YbPdAl in Pnma by r²SCAN -> atomic volume 20 A^3/atom